r²SCAN on HSE06 geometries gives Cr_{C} in cubic diamond (C) (charge -1, spin 1/2, about D2d symmetry, nucleus: C with 3 C at 1.50 Å and 1 Cr at 1.78 Å, 1.78 Å from the atom with the most spin, mean of 4 alike) (remark: in a test radical the isotropic part was over 25% off the all-electron value) an A_iso(¹³C) of -16.2 MHz and a ¹³C anisotropic hyperfine parameter b (A∥ = a + 2b) of 0.80 MHz.
optB88-vdW//rev-vdW-DF2 gives the dissociation of adsorbed HI into adsorbed H and I on Ru(0001) with 6.9 preadsorbed CH₃ per nm² (1.02 nm² cell) (remark: the same calculation in rev-vdW-DF2 missed its lab check on clean surfaces' barriers; the saddle has no imaginary mode on a rigid slab; the clean surface's value is doubtful; the saddle is mainly another motion than the bond's breaking; it binds differently on the clean surface) a ΔETS relative to the clean surface (gas-phase reference for both) of 0.64 eV.
r²SCAN+rVV10 predicts that the reaction O-AlEt2* + O3 → O-AlEt(OOOEt)* (oxidant's insertion; following O-H* + AlEt3 → O-AlEt2* + C2H6; the grafted Al is bonded to one O and one OH of the surface) on hydroxylated α-cristobalite SiO₂(101) with 4.9 single silanols per nm² (1.63 nm² cell) (remark: its electronic state is in doubt) has a qB(reacting Al, TS) of 2.47 e and a qB(reacting C, TS) of -0.50 e.
r²SCAN+rVV10 gives the reaction Al(tfac)* + F* + Htfac(g) → Al(tfac)2* + HF(g) (tfac = trifluoroacetylacetonate) at the added Al atom (originally bonded to 5 F) on α-AlF₃(011̄2) + 1 AlF₃ (1.92 nm² cell) (remark: not checked against measurements; a state may be metastable) an energy of reaction for ligand uptake of -1.08 eV.
DFT (PBEsol) predicts that the band of the Hf-O stretch of OH bonded to Ga and Hf (one mode per cell) at the reacting site after the step O-H* + HfCl4 → O-HfCl3* + HCl on a-InGaZnO₄ terminated by OH at an areal density of 6.9 nm⁻² (1.2 nm² cell) (remark: such values missed their lab check in r2SCAN+rVV10; one small patch, and a learned potential made the glass; the product may have lower forms) has a harmonic normal-mode frequency of 450 cm^-1.
DFT (r2SCAN) predicts that W_{Ga} in zinc-blende GaAs (charge -1, atom: Ga with 4 As at 2.45 to 2.46 Å, 4.0 Å from the defect) has a ground-state Bader charge of Ga of 0.64 e and a shift in the QTAIM atomic charge of Ga from its value in the defect-free crystal of -0.03 e.
HISS predicts that a regular Si-N bond near the interface of nitrided SiO₂ on the Si(001) surface (0.0 Å into the amorphous SiO2 from interface 2, total charge 0, reaction: Si-N + H2 → Si-H + H-N) (remark: one path at one site in one model; not checked against measurements) has a forward reaction barrier of 1.87 eV, a reverse reaction barrier of 1.44 eV and an energy of reaction (final minus initial state) of 0.43 eV.
DD-r²SCAN predicts that Nᵢ in ordered Hf₀.₅Zr₀.₅O₂ in Pc (net spin 0 μB at charge +1 and 1 μB at charge 0) (remark: a lower electronic state was found; the host also self-traps holes; such values missed their lab check) has a vertical emission energy for recombination of a valence band hole with the defect in charge state 0 of 0.66 eV.
r²SCAN+rVV10 predicts that a neutral S atom on Ge's site in clean Ge(001)-(2×1) under −3.0% biaxial strain (1.20 nm² cell) has a ⟨d(S–host)⟩ for the bonds of S in the top atomic layer of 2.41 Å, an average bond length between S in the second atomic layer and its host neighbors of 2.45 Å, a mean sulfur–host bond length in the third atomic layer under a dimer row of 2.46 Å, an average S–host bond length, fourth atomic layer, between dimer rows of 2.39 Å, a mean bond length ⟨d(S–host)⟩ for S at a site in the 6th atomic layer of 2.49 Å and an average S–host bond length, ninth atomic layer of 2.50 Å.
ωB97M-V/SMD//B3LYP-D4 predicts that Si–Si bond rupture in aqueous medium with HF₂⁻ as the etching species (silicon represented by the cluster SiH₂(SiH₃)–SiH₃) (6 further explicit waters, etchant at 1 mol/L, associative path) (remark: this method missed its lab check; the change with temperature is unreliable; rough, as its top isn't a saddle) has a largest free energy barrier at 80 °C measured from the reactants or any preceding minimum of 119.9 kJ/mol and a log10 of the pseudo-first-order Eyring rate constant per bond in s⁻¹ at 80 °C and 1 mol/L etchant of -4.9.
ωB97X-D3(BJ) predicts that the transition state for the protolysis reaction WCl₆ + (CH₃)₃CNH₂ → W((CH₃)₃CNH)Cl₅ + HCl in the gas phase (singlet path) has a length of the breaking W–Cl bond of 3.52 Å, a MBO of the breaking W–Cl bond of 0.28, a length of the breaking H–N bond of 1.10 Å, a MBO of the breaking H–N bond of 0.70, a bond-forming W···N distance of 2.17 Å and a Mayer bond order (MBO) of the W–N bond being formed of 0.68.
HSE06 ΔSCF on r²SCAN+rVV10 geometries predicts that a C atom (in C4H13N2Si; bonded to N and 3 C) of the adsorbed product of the step N-SiH2(NHtBu)* + NH2 → N-SiH(NH2)(NHtBu)* + H (earlier: SiH2(NHtBu)2 binds at N-H and loses NHtBu as tBuNH2) on β-Si3N4(0001) with 6.0 NH2 and 6.0 NH per nm² (coverage 0.67 per nm²) (remark: not checked against measurements; the product may have lower forms) has a core-level C 1s binding-energy shift (relative to C bonded to N and 3 C in gaseous SiH2(NHtBu)2) of -1.11 eV.
CCSD(T)//ωB97X-D3(BJ) predicts that the gas-phase dissociative ionization e⁻ + Al(EtCp)Me → AlMe + EtCp⁺ + 2 e⁻ (remark: not checked against measurements; a ground state's spin is unsure) has a 0 K thermochemical limit for the reaction of 9.94 eV.
TASK predicts that near-interface O vacancy in HfSiO₄/Si(001) (0.8 Å into the amorphous HfSiO4 from interface 1, the upper (001) face of Si against HfSiO4, at a site bonded to 2 Si) (remark: one site in one model; one charge is only metastable; a nearby site is lower; a lower state of another sort isn't counted; the same calculation in HSE06 missed its lab check) has a (+1/0) charge transition level above the Si VBM of -1.10 eV.
PBEsol on HSE06 geometries gives Mo on Zr's site in monoclinic ZrO2 in P21/c (charge 0, spin 1, about C1 symmetry, nucleus: Zr with 7 O at 2.05 to 2.28 Å, 3.43 Å from the atom with the most spin) (remark: hardly checked against measurements for such a metal; the isotropic part lacks core polarization) a b(⁹¹Zr) (axial hf coupling, A∥ = a + 2b) of -0.51 MHz.
r²SCAN-D4/SMD//B3LYP-D4 gives the aqueous cleavage of the Si-O bond of Si(OH)3-OH by H3PO4 (1 further explicit water, etchant at 1 mol/L, associative path) (remark: this method missed its lab check) a free energy of the pre-reaction complex with respect to the isolated reactants at 25 °C of 2.9 kJ/mol, a ΔG(INT1, adduct) at 25 °C relative to separated reactants of 44.9 kJ/mol, a G_rel of the 2nd TS (H transfer, 25 °C, reference: reactants at infinite separation) of 46.9 kJ/mol, a Gibbs free energy of the second intermediate (adduct) relative to the separated reactants at 25 °C of 30.3 kJ/mol, a ΔG(TS3, Si–O cleavage) vs. separated reactants at 25 °C of 35.2 kJ/mol and a ΔG(separated reactants → product complex) at 25 °C of 5.4 kJ/mol.